Calculated properties

Q: What does vdW-DF-cx give for Sn2CuIn intermetallic (P4/mmm)?
A: The calculated E_g is 0.00 eV.